First-principles data

With CCSD(T)//ωB97X-D3(BJ), we obtain for the gas-phase dissociative electron attachment e⁻ + Re(O)H → ReH⁻ + O (remark: not checked against measurements; some of this molecule's thresholds have a large triples correction; includes a large, rough spin-orbit shift; a ground state's spin is unsure) a thermochemical threshold energy at 0 K of 5.50 eV.
Calculations on an In atom (bonded to 6 O; 3.77 Å from the defect) at interstitial H (charge -1; as a hydroxyl; nearest metals In at 2.6 Å, In at 2.7 Å, In at 2.7 Å, In at 2.8 Å and In at 2.9 Å) in amorphous oxide with a metal composition of In:Ga:Zn = 10:1:1 with r2SCAN (remark: not checked against measurements; a learned potential made the glass; it may ionize in a larger cell; metals trap two of the electrons, and in HSE06 such forms are almost never as stable as charge +1; without the cell's charged background, about 0.2 eV higher per unit of positive charge; with the core hole its sign may differ) yield an initial-state In 1s binding-energy shift (relative to its element's mean in the defect-free film) of 0.03 eV and an initial-state In 1s binding-energy shift (relative to the same atom without the defect) of 0.08 eV.